Calculated properties

HSE06 gives the complex formed by an Y-for-Hf substitution and a C-for-O substitution in monoclinic hafnium oxide (charge +2, spin 1/2, on the O site with 3 Hf at a mean 2.08 Å, about C1 symmetry, nucleus: Hf with 6 O at 2.03 to 2.28 Å and 1 C at 2.52 Å, 2.52 Å from the atom with the most spin) (remark: the isotropic part lacks core polarization) a principal ¹⁷⁷Hf hyperfine value (smallest in size) of 55.6 MHz, a principal ¹⁷⁷Hf hyperfine value (middle in size) of 55.6 MHz and a principal ¹⁷⁷Hf hyperfine value (largest in size) of 75.3 MHz.